crystal, symmetry, system, theory, result
Hf0.5Zr0.5O2:Li (6.25 cat%) in the monoclinic P21/c phase with compensating V_O on 4.69% of sites, -, "relaxed lattice parameters and positions (zero stress), one Hf15Zr15Li2O61 SQS, no configurational averaging", r2SCAN+rVV10, crystal density 7.558 g cm⁻³; effective IR-active phonon frequency 346 cm⁻¹
nickel monoaluminide, #221, "Si randomly substituted for Al, 25.0 defects per 100 lattice sites, i.e. 50% of the Al sublattice", DFT (PBEsol), crystal density 6.36 g cm⁻³; relative volume difference from the pristine crystal with the same number of sites (uncertain by 0.5 percentage points or more) -3.6 %
polar Pca2₁ Hf0.5Zr0.5O2 with cation-site fractions of 12.5% Al and 6.25% Mo, -, "relaxed lattice parameters and positions (zero stress), one Hf13Zr13Al4Mo2O64 SQS, no configurational averaging", r2SCAN+rVV10, crystal density 7.573 g cm⁻³; effective IR-active phonon frequency 286 cm⁻¹
aluminum, #225, "W randomly substituted for Al, N_defects/N_sites = 12.0/100", DFT (PBEsol), crystal density 4.86 g cm⁻³; relative volume difference from the pristine crystal with the same number of sites (uncertain by 0.5 percentage points or more) -3.3 %
wurtzite ZnS with Ca on 25% of the cation sites, -, "stress-free, one quasi-random Zn36Ca12S48 cell", r2SCAN+rVV10, crystal density 3.543 g cm⁻³; effective polar phonon wavenumber perpendicular to c 244 cm⁻¹; effective polar phonon frequency for E ∥ c 223 cm⁻¹
polar Pca2₁ ZrO2 with cation-site fractions of 12.5% La and 6.25% Mo, -, "relaxed lattice parameters and positions (zero stress), one Zr26La4Mo2O64 SQS, no configurational averaging", r2SCAN+rVV10, crystal density 6.052 g cm⁻³; effective IR-active phonon frequency 267 cm⁻¹
solid Cr(C13H19)2 (C13H19 has SMILES C=C(C)[CH-]C1=CCC2CC1C2(C)C), -, "crystal of discrete molecules, P212121, 8 f.u. per primitive cell", rev-vdW-DF2, ρ_calc 1.248 g cm⁻³; minimum cell length 11.929 Å; intermediate lattice parameter 14.749 Å; largest lattice constant 24.356 Å
Co2Si, Pnma, "randomly placed Co atoms on Si sites, 6.2 per 100 lattice sites, or 19% of the Si sites, begun with parallel moments", DFT (PBEsol), crystal density 8.16 g cm⁻³; relative volume difference from the pristine crystal with the same number of sites (uncertain by 0.5 percentage points or more) 0.6 %